zincblende gallium(III) arsenide (F4̄3m), S atom occupying an As lattice site complexed with a H interstitial, charge +1, spin 1/2, about C3v symmetry, nucleus: S with 1 H at 1.60 Å and 3 Ga at 2.45 Å, part of the defect and with the most spin; DD-PBE0 on HSE06 geometries (remark: this charge is never the stable one); C_Q(³³S) -4.13 MHz; Voronoi spin population of the atom 0.307 electrons
wurtzite AlN (P63mc), S on N's site next to Zn on Al's site, charge +1, spin 1/2, about Cs symmetry, nucleus: S with 3 Al at 2.19 to 2.27 Å and 1 Zn at 2.23 Å, part of the defect, 3.22 Å from the atom with the most spin; PBEsol on HSE06 geometries; C_Q(³³S) -3.52 MHz; Voronoi spin population of the atom 0.038 electrons